DFT results

Ra2YMoO6 (Fm-3m), +1.5% biaxial strain in the (001) plane by r2SCAN => computed energy gap 0.00 eV
monoclinic Hg3Cd2STe4 (#8), ε_[010] = -0.8%, uniaxial by HSE06 => computed energy gap 0.35 eV
Al2Se5 (I4/m), +2% uniaxial strain along [100] by SOGGA11-X => computed energy gap 3.86 eV
rhombohedral Sn3Si5 (#160), external pressure of 8 GPa by PBEsol => computed energy gap 0.00 eV